DFT results

[HSE06 ΔSCF on r2SCAN+rVV10 geometries] bare β-Si3N4(0001), C atom (bonded to 4 F) of intact adsorbed CF4, coverage 0.67 per nm² (remark: its lab check passed, but had no case like this; the surface is metastable, as it has a lower form; at best metastable, as a reacted form is lower; less sure, as electrons probably drifted into a level that the hole pulls down; functionals disagree widely): C 1s BE (vs. E_vac of the adsorbate-free surface, one-point calibration to experiment) = 301.78 eV
[DFT-r2SCAN] single S atom inserted into amorphous TiN, mean over cells, without zero-point energy (remark: not checked against measurements; an unconverged hop may be higher; one hop may have a higher saddle; for H in metallic glasses such barriers are mostly above the measured ones; a learned potential made the glass): energy barrier to permeation per permeating atom measured from gas-phase S2 (S = 1) = 1.82 eV
[DFT-PBEsol] Q³ α-cristobalite SiO2(101) surface (4.9 SiOH nm⁻²), band of the O-H stretch of weakly hydrogen-bonded OH bonded to Si (2 modes per cell) at the reacting site before the step O-Ru(C5H5)* + HCOOH → O-Ru(O2CH)* + CpH (earlier: RuCp2 binds at O-H and loses Cp as CpH), 1.6 nm² cell (remark: not checked against measurements; rough, from few k-points): in-plane IR intensity per cell (x + y) = 1100 km/mol
[optB88-vdW//rev-vdW-DF2] reaction Ir(cod)(Cp)* + O* → Ir(cyclo[CCH2CH2CHCHCH2CH2CH])(Cp)* + OH* on Ir(111) precovered with 7.4 O per nm², 1.61 nm² cell, cod: 1,5-cyclooctadiene (remark: the same calculation in rev-vdW-DF2 missed its lab check on clean surfaces' barriers; the barrier may be too high, as the path starts above the reactants' lowest state): activation barrier with respect to the separately adsorbed reactants = 1.47 eV
[HSE06 ΔSCF on r2SCAN geometries] cubic diamond (carbon), complex formed by a Mg substitutional and a B substitutional, charge -1, atom: C with 1 B at 1.52 Å, 3 C at 1.54 to 1.57 Å and 1 Mg at 2.40 Å, 1.5 Å from the defect (remark: such values missed their lab check; one k-point can split like atoms by about 0.3 eV): EB(C 1s) − EB(C 1s, perfect crystal) = -0.97 eV
[DFT-HSE06] wurtzite GaN (space group P63mc), Mg on Ga's site next to Zn on Ga's site, charge -1, spin 1/2, about C1 symmetry, nucleus: N with 2 Ga at 1.92 to 1.93 Å, 1 Zn at 2.06 Å and 1 Mg at 2.10 Å, with the most spin: local p-channel spin population (PAW-sphere projection) = 0.415 electrons
[DFT-PBEsol] HfO2:Ba,Ta (6.25 and 12.5 cat%, respectively) in the monoclinic P21/c phase, stress-free, one quasi-random Hf26Ta4Ba2O64 cell: average low-frequency dielectric constant at constant strain = 20.8, smallest principal value of εr^S (static) = 16.7, middle principal static relative permittivity at fixed strain = 22.3, maximum principal static dielectric constant, strain-clamped = 23.5
[DD-RSH-CAM] ordered Ga0.75Al0.25P (space group P-43m, No. 215), interstitial B atom, an ordered alloy (remark: a lower state may be missing; a charge may not be stable; this method missed its lab check on levels): zero-phonon line energy E_ZPL for capture of a hole by the defect with charge 0 = 1.65 eV, structural relaxation energy after a defect of charge 0 captures a hole = 0.12 eV, PL peak position for radiative hole capture by the 0 charge state = 1.53 eV, emission FWHM at room temperature for hole capture in charge state 0 = 0.19 eV
[PBEsol ΔSCF on r2SCAN+rVV10 geometries] clean Cu2O(111) surface, Zn atom (in C2H5Zn; bonded to C, and to 2 O and Cu of the surface) of reacted ZnEt2 (split into C2H5Zn (on Cu and O) and C2H5O (with O from the slab, with no bond to the surface)), coverage 0.81 per nm² (remark: not checked against measurements; another termination may be more stable; the surface is metastable, as it has a lower form; includes a rearrangement of the slab; other products may be lower): core-level Zn 2p3/2 binding-energy shift relative to Zn bonded to 2 C in gaseous ZnEt2 = -1.46 eV
[harmonic transition-state theory on rev-vdW-DF2] Ni(tmeda)Cl2* + Al* → Ni(tmeda)Cl* + AlCl* on Ni(111), tmeda: tetramethylethylenediamine (remark: this method missed its lab check on barriers; no saddle was found on the path; further bonds break past the saddle): log10 of the forward rate constant in s⁻¹ at 200 °C, per site at unit coverages = 12.5, log10 of the forward rate constant in s⁻¹ at 300 °C, per site at unit coverages = 12.7, log10 of the forward rate constant in s⁻¹ at 400 °C, per site at unit coverages = 12.8, log10 of the reverse reaction rate per site in s⁻¹ at unit coverages and 300 °C = -2.1
[rev-vdW-DF2] pristine Nb(110), ordered monolayer of the thiol C18H38S (R-SH → RS* + ½ H2, R = octadecyl), 3.72 molecules per nm², 2 per cell (remark: this kind of calculation missed its lab check): height of the monolayer's topmost atom above that of the uncoated surface, excluding hydrogen atoms = 17.8 Å
[DFT-HSE06] V_O–N complex near the interface of SiO2 with Si(001), model 2, 0.8 Å into the Si from interface 1 (remark: one site in one model): total spin magnetic moment (q = -1) = 0.00 μ_B, nearest-neighbor distance of the N atom, to Si, charge state -1 = 1.628 Å, atomic charge of N in the intrinsic atomic orbital basis, charge state -1 = -1.15 e
[HISS] InGaZnO4 (space group P2/m), N on O's site next to Sn on In's site, with its cations ordered, on the In site with 6 O neighbours at a mean 2.19 Å and the O site with 1 Ga + 3 In neighbours at a mean 2.15 Å, net spin 1 μB at charge +1 and 0 μB at charge 0 (remark: the pair isn't bound at some charges): offset ΔQ of the potential energy curve minima for charge states +1 and 0 = 3.11 amu^½ Å, ΔR_max between charge states +1 and 0 = 0.19 Å
[RPBE//r2SCAN+rVV10] clean ZrN(100) surface, etch step *NH2 + *NH → *N + NH3(g) (NH3 forming from NH2 and a neighbouring NH; once the site has reacted with 3 HF), 1.36 nm² cell (remark: not checked against measurements; a better way to the gas may need less; its electronic state is in doubt): desorption energy of the volatile product = 0.95 eV
[r2SCAN+rVV10] a shorted capacitor of wurtzite Al0.67Sc0.33N (0001) on Pt(111) and under Pd(111), 8 cation planes thick, ordered alloy with zigzag chains of the rarer cation, fcc Pt and fcc Pd strained to fit the film, abrupt single-domain model, polarized toward the top interface, at the interface that the polarization points away from (remark: not checked against measurements): interfacial separation (outermost film cations to first electrode plane) = 2.57 Å, buckling Δz of the first electrode plane = 0.39 Å, areal charge density σ of the nearer electrode half from Bader analysis = 0.47 e/nm², Bader atomic charge averaged over the film's outermost N atoms = -1.82 e, maximum protrusion of film nitrogen beyond the film's outermost cations = 0.50 Å
[HSE06 on r2SCAN geometries] clean Ge(100)-p(2×2) buckled-dimer surface after addition of 0.8 O atoms per nm², recoil ejection of GeO from the surface, kick along the outward normal to the group GeO as a whole with ligands that it shared with its neighbours, which has 2 Ge-Ge and 1 O-Ge bonds to the surface and whose Ge lies 0.07 Å below the highest atom, 1.28 nm² cell at 0 K (remark: the same calculation in r2SCAN missed its lab check on differences between elements' cohesive energies): single-point removal energy of neutral GeO with no geometry optimization = 4.62 eV